Calculated properties

ordered W<sub>0.2</sub>Mo<sub>0.8</sub>Te<sub>0.8</sub>Se<sub>1.2</sub> in Cm, No. 8
functional: DFT (r2SCAN)
volumetric mass density: 7.15 g/cm³
formation energy ΔE<sub>cp</sub> relative to the most competing phases: 27 meV/atom
cohesive energy per atom: 4.17 eV per atom

CaPbTi<sub>2</sub>O<sub>6</sub> in Pc, No. 7
functional: r2SCAN+rVV10
volumetric mass density: 6.25 g/cm³
cohesive energy per atom: 6.25 eV per atom

K<sub>2</sub>(BF<sub>4</sub>)F in P2<sub>1</sub>/c, No. 14
functional: r2SCAN+rVV10
volumetric mass density: 2.69 g/cm³
formation energy ΔE<sub>cp</sub> relative to the most competing phases: 23 meV/atom
cohesive energy per atom: 4.76 eV per atom

NbRu<sub>3</sub>C in Pm-3m, No. 221
functional: DFT (r2SCAN)
volumetric mass density: 10.36 g/cm³
cohesive energy per atom: 6.64 eV per atom
DOS at the Fermi level: 0.701 per eV per atom